At the rVV10 level, GeSnC3 in R-3m shows a formation enthalpy of 0.90 eV/atom.